Computed values

crystal & symmetry & case & method & result \\
\hline
low-temperature orthorhombic La2NiO4 & - & (010)-oriented surface, O-terminated, with La beneath & r²SCAN+U & change in distance of the outermost O atoms from the slab midplane on relaxation 0.00 angstrom \\
MgZn3S4 & P-43m, #215 & F on the S site (F(S)) & r²SCAN with HSE06 band edges & transition level ε(+/-) measured from the VBM 2.78 eV; transition level ε(+/-) measured down from the CBM 0.79 eV \\
Mg2Cd3TeS4 & I-4m2, #119 & (001)-oriented surface, terminated by half a plane of Te, with Cd beneath, from the bulk band edges & r²SCAN+rVV10 & IP 6.33 eV \\
simmonsite (Na2LiAlF6) & - & (10-1)-oriented surface, F-terminated, with F beneath, from the bulk band edges & r2SCAN & IP 9.33 eV \\